Computed values

r²SCAN run on YMg5Rh2 (Immm) (remark: metallic, and in good metals electrons carry most of the heat) finished: bulk over shear modulus = 2.55, longitudinal sound speed = 4.88 km/s, transverse sound speed = 2.48 km/s, mean sound speed = 2.77 km/s, Debye temperature = 302 K, minimum lattice thermal conductivity = 0.73 W/(m K)